DFT results

Q: What does optB88-vdW//rev-vdW-DF2 give for Al(CH₃CH(CH₂)CH₃)3F* + RuF₄* → Al(CH₃CH(CH₂)CH₃)2F* + Ru(CH₃CH(CH₂)CH₃)F₄* on the Al-terminated RuAl(100) surface (remark: the same calculation in rev-vdW-DF2 missed its lab check; the barrier may be too low, as DFT didn't follow the whole path)?
A: The ΔE‡ from the separately adsorbed reactants is 1.08 eV.

Task: estimate the LAK + Landauer transport result for Cu at the symmetric (112̄2)[11̄00] tilt GB in Ru (hcp) (on Ru sites, solute coverage 1.06 atoms/nm²) (remark: the same calculation in r2SCAN missed its lab check on pure metals' clean boundaries; may not be converged).
Answer: solute-induced increase in specific grain boundary resistance 0.060 fΩ m², AR 0.454 fΩ m², mean electron reflection probability 43.3 % and specific Landauer conductance (per unit area) 0.9552 ×10¹⁵ S/m²

Q: What does r2SCAN with HSE06 band edges give for an Agᵢ center in ZnInGaO₄ (space group R3m) (chemical potentials referenced to the elemental phases) (remark: a lower state may be missing; not checked against measurements)?
A: The formation energy (EF = Eg/2) is 2.71 eV and the preferred defect charge q with the electron chemical potential at mid-gap is 1 e.

Q: What does transition-state theory on ωB97M-V//PBE0-D3(BJ) give for the gas-phase reaction BMe2(OiPr) → BHMe2 + Me2CO (remark: not checked against measurements)?
A: The lg(k∞/s⁻¹) at T = 200 °C is -9.6, the lg(k∞/s⁻¹) at T = 300 °C is -5.6 and the lg(k∞/s⁻¹) at T = 400 °C is -2.7.

Task: estimate the DFT-r2SCAN result for W (space group Im3̄m) (strained along the (100) plane normal, no lateral cell relaxation) (remark: past the first instability in r2SCAN).
Answer: elastic strain energy per atom under a tensile strain of 18% 585.4 meV per atom, elastic strain energy per atom under a tensile strain of 21% 741.9 meV per atom, elastic strain energy per atom under a tensile strain of 24% 905.3 meV per atom, elastic strain energy per atom under a tensile strain of 27% 1073.3 meV per atom, elastic strain energy per atom under a tensile strain of 30% 1243.6 meV per atom and elastic strain energy per atom under a tensile strain of 33% 1413.1 meV per atom

Task: estimate the DFT-PBEsol result for YRhSn (space group P6̄2m) (structure optimized with r2SCAN).
Answer: vF (Fermi-surface average) 4.24 ×10⁵ m/s

Task: estimate the HSE06 on r2SCAN geometries result for SnO2 (P42/mnm) with S on 2.08% of the O sites (1.1×10²¹ cm⁻³) (periodic array of neutral dopants, at the undoped r2SCAN lattice, site symmetry m, no spin-orbit coupling) (remark: not checked against measurements; another form is close in energy, and other methods may prefer it).
Answer: computed mean energy of the S p level in the gap (above the valence band edge) 0.66 eV, computed bottom of the S p level in the gap (above the valence band edge) 0.63 eV, computed top of the S p level in the gap (above the valence band edge) 0.68 eV, occupancy f of the S-p gap level 100 % and share on S of the S p level in the gap 50 %

Q: What does r2SCAN+rVV10//PBE0-D3(BJ) give for the gas-phase reaction Al(CH3CH(CH3)O)(C2H5)2 → Al(C2H5)2(CH3) + CH3CHO (remark: not checked against measurements)?
A: The enthalpy of reaction at 298 K is 181.9 kJ mol⁻¹.

Task: estimate the r2SCAN+rVV10//rev-vdW-DF2 result for Cu–CH₃ bond cleavage in adsorbed Cu(CH₃), giving Cu* + CH₃*, on Cu(111) (remark: this method puts whole depositions too far uphill).
Answer: ΔE_rxn (species adsorbed separately) 0.06 eV

Task: estimate the PBEsol at r2SCAN's lattice result for the (Cᵢ + P(Si)) complex in 4H-SiC (4H, q = +1, Cs symmetry) (remark: the ground state's spin is unsure).
Answer: carbon–carbon bond distance in the defect centre 1.360 Å and length of the shortest P–C bond at the defect center 1.706 Å

Task: estimate the LAK on r2SCAN geometries result for an H atom (of a hydroxyl; nearest O at 0.986 and 1.91 Å; its O has Ga at 2.07 Å (which has 5 O), In at 2.21 Å (6 O), In at 2.46 Å (5 O)) at interstitial H (charge -1; as a hydroxyl; nearest metals Ga at 2.5 Å, In at 2.7 Å, Ga at 2.8 Å, In at 3.0 Å and Zn at 3.1 Å) in a-InGaZnO (In:Ga:Zn = 1:1:2) (remark: such values missed their lab check, which had only other elements; a learned potential made the glass; the structure isn't a minimum in HSE06; metals trap two of the electrons, and in HSE06 such forms are almost never as stable as charge +1; includes a lasting rearrangement of the glass).
Answer: ²H C_Q 0.235 MHz and electric field gradient asymmetry parameter 0.04

Q: What does DFT-r2SCAN give for the recoil ejection of SiCl from the surface of Si(100)-(2×1), with one OH and one H on each dimer, and every OH on the same side of the row, then modified (OH replaced by Cl: 3.4 per nm²) (kick along the outward normal to the group SiCl as a whole, which has 3 Si-Si bonds to the surface and whose Si lies 1.95 Å below the highest atom, 1.18 nm² cell at 0 K) (remark: this method missed its lab check on differences between elements' cohesive energies)?
A: The neutral SiCl removal energy at frozen geometry is 6.29 eV.